At the HSE06 hybrid DFT level, an AgCuInY(110) slab [F-43m, #216] (film thickness 7.1 Å) shows a density of states within about 0.2 eV of the Fermi level of 0.564 states/eV per atom. At the HSE06 hybrid DFT level, Cd on the Ga site (Cd_Ga) in Ga2Mg5 [C2/c, #15] (1 out of 8) shows a density of states within about 0.4 eV of the Fermi level of 0.296 states/eV per atom. According to DFT (PBEsol), a neutral Sn-on-Mg antisite (4-fold site) in Mg4SnSiO8 [C2/m] (28-atom cell, from the pure elements) has a defect formation energy of 4.19 eV. According to r2SCAN meta-GGA, the (001) surface of BaMgAg [Pnma] (13.5 Å film) has a density of states within about 0.2 eV of the Fermi level of 0.726 states/eV per atom. According to PET-OMat-S (machine-learned potential), MoTi [Pmmn, #59] has a volume of 16.1 Å³/atom. According to PET-OMat-S (machine-learned potential), Sn on the Si site (Sn_Si) (site 2 of 2) in Pd2Si [P31m, #157] (1 out of 9) has a substitution energy of 0.49 eV. According to SOGGA, a CrHf2Si2(100) slab [P4/mbm, #127] (film thickness 16.0 Å) has a work function of 3.81 eV. According to DFT (PBEsol), a neutral In vacancy (V_In) (next to 6 As) in ordered InP0.25As0.75 [R-3m, #166] (32-atom supercell) has a density of states within about 0.4 eV of the Fermi level of 0.528 states/eV per atom. According to MS2, a GaMg2(0001) slab [P6_3/mmc, #194] (film thickness 14.4 Å) has a surface energy of 0.61 J/m2. At the HSE06 hybrid DFT level, CrNb [Pm-3m, #221] shows a density of states within about 0.2 eV of the Fermi level of 0.661 states/eV per atom and a mean Fermi velocity of 6.943 10⁵ m/s. According to PBEsol+DMFT, W on the Cr site (W_Cr) (site 3 of 3) in Ba5Cr5O14 [P-3m1, #164] (1 out of 5) (remark: not the ground state) has a largest lasting moment of a d shell in the paramagnet of 2.882 μB and a largest instantaneous moment of a d shell of 3.034 μB. According to DFT (PBEsol), Li on the Cu site (Li_Cu) in Cu2NiTe4Zn [I-42m, #121] (1 out of 8) has a density of states within about 0.4 eV of the Fermi level of 0.692 states/eV per atom.